Simulation summary

Crystal & Symmetry & Case & Functional & ¹⁴N isotropic hyperfine coupling constant [MHz] & Axial part b of the ¹⁴N hyperfine interaction (A∥ = a$_{iso}$ + 2b) [MHz] & ¹⁴N nuclear quadrupole coupling constant [MHz] & Voronoi atomic spin population ρ [electrons] \\
\hline
w-aluminum nitride & - & ($\mathrm{Mg_{Al}}$ + $\mathrm{Si_{Al}}$) complex, charge +1, spin 1/2, about C1 symmetry, nucleus: N with 4 Al at 1.89 to 1.90 Å, 2.91 Å from the atom with the most spin & DD-PBE0 on HSE06 geometries & 2.40 & 3.27 & 0.40 & 0.058 \\
BN & F-43m & vacancy of B next to interstitial H, charge -1, spin 1/2, about Cs symmetry, nucleus: N with 4 B at 1.56 to 1.58 Å, 2.43 Å from the atom with the most spin, mean of 2 alike & DD-PBE0 on HSE06 geometries & 7.73 & 2.80 & 0.21 & 0.043 \\